First-principles data

Within DFT-PBEsol, the (101) surface of Zr4ZnGa (P4/mcc) (6.1 Å film) is found to have a surface energy σ of 1.82 J/m^2.
A neutral Fe antisite on the Pd site (Fe_Pd) (next to 4 Fe and 8 Pd) in FePd7 (I4/mmm) (32-atom supercell) was studied in DFT-r2SCAN, where its average DOS within approximately ±0.4 eV of the Fermi level equals 0.834 states/eV per atom, its DOS spin polarization near EF equals -32.90 %, its M_tot per cell equals 25.44 Bohr magnetons and its largest single-site spin moment (m_max) equals 3.565 Bohr magnetons.